Simulation summary

GGA-PBEsol predicts that Ge2 P1 Ti3 Zr3 in P-62m has a formation energy from the elements of -1.02 eV atom⁻¹.